Calculations on vacancy-mediated migration of Nb in tantalum aluminum carbide Ta2AlC (space group P63/mmc) (substituting for Al, as a complex with a vacant Al site) with r2SCAN meta-GGA yield a m_Nb, lowest-energy state of 0 Bohr magnetons, a defect relaxation volume in the ground state of 4.1 Å³, a d_min(Nb-Ta) in the lowest-energy configuration of 2.87 angstrom and a d_min(Nb-Al) in the lowest-energy configuration of 3.01 angstrom.